Computed values

DFT-LDA predicts that B20 rhodium monosilicide has a bulk modulus K of 259 GPa.

DFT (PBE) predicts that TaSiC2 in P-4m2 has a bulk modulus K of 194 GPa.